{"formula": "LiIn7", "sg": "Fm-3m", "xc": "AM05", "remark": "doubtful: it includes the strain energy of another functional's geometry", "formation energy [eV atom⁻¹]": -0.07}
{"formula": "SnTi3", "sg": "Pm-3m, no. 221", "case": "+1.2% isotropic strain within the (110) plane", "xc": "DFT-r2SCAN", "cell volume per atom [Å³/atom]": 18.2}
{"formula": "C6H9N3S2", "sg": "P21, no. 4", "case": "+1.5% isotropic strain within the (001) plane", "xc": "rVV10", "strain-induced change in total energy [meV per atom]": 0.149, "average in-plane stress (tensile positive) [GPa]": 0.174}
{"formula": "BaGePd3", "sg": "I4mm, no. 107", "xc": "MS-B86bl", "D(E) averaged from about 0.2 eV below to about 0.2 eV above E_F [states/eV per atom]": 0.316}
{"formula": "C4Hf2NbW", "sg": "C2/m, no. 12", "xc": "DFT (LDA)", "cell volume per atom [Å³/atom]": 11.1}
{"formula": "Be3SeTe5Zn3", "sg": "P3m1, no. 156", "xc": "DFT-PBEsol", "remark": "doubtful", "average high-frequency dielectric constant": 7.929, "polarization-averaged long-wavelength refractive index": 2.816}
{"formula": "Al5CuFeLa", "sg": "Imm2, no. 44", "xc": "mBEEF", "D(E) averaged from about 0.2 eV below to about 0.2 eV above E_F [states/eV per atom]": 0.484}
{"formula": "CrTi2", "sg": "I4/mmm, no. 139", "case": "+3% isotropic strain within the (001) plane", "xc": "DFT-r2SCAN", "lattice parameter a [angstrom]": 3.164, "c-axis length [angstrom]": 9.289, "volumetric mass density [g/cm3]": 5.276, "average nearest-neighbor distance ⟨d_NN⟩ [angstrom]": 2.623, "smallest first-neighbour distance of chromium [angstrom]": 2.623, "largest Cr–ligand distance in the first coordination shell [angstrom]": 2.623}
{"formula": "NaSe2Yb", "sg": "P63/mmc, no. 194", "xc": "PBE0", "remark": "4f levels left out", "calculated lowest direct band-gap energy E_dir [eV]": 4.171}
{"formula": "TeAsI", "sg": "C2", "xc": "vdW-DF-cx", "hole conductivity effective mass (directional harmonic mean) [m₀]": 0.607}
{"formula": "MgNi2O3", "sg": "C2/m", "xc": "optPBE-vdW", "remark": "doubtful: it includes the strain energy of another functional's geometry", "formation energy [eV atom⁻¹]": -1.55}
{"formula": "B2GaO6Sc", "sg": "R-3, no. 148", "case": "cell parameters taken from LuScB2O6", "xc": "Hartree-Fock", "calculated band gap E_g [eV]": 14.87}